Compound; Case; Theory; Remark; ⁸⁹Y Fermi contact coupling a_iso [MHz]; Anisotropic ⁸⁹Y hyperfine parameter b (A∥ = a + 2b) [MHz]
cubic yttrium oxide; missing yttrium atom adjacent to hydrogen in an interstitial position (v_Y–H_i), charge -1, spin 1/2, on the Y site with 6 O at a mean 2.28 Å, about C1 symmetry, nucleus: Y with 6 O at 2.21 to 2.35 Å, 2.34 Å from the atom with the most spin; HSE; "this charge is never the stable one; the isotropic part lacks core polarization"; 6.25; 0.16